compound & symmetry & method & shear modulus μ [GPa] & Young's modulus [GPa] \\
\hline
MoVO$_5$ & P4/n & r2SCAN+U & 29.4 & 65 \\
SnRb$_2$TeO$_6$ & P$\bar{3}$1c & r2SCAN+rVV10 & 34 & 87 \\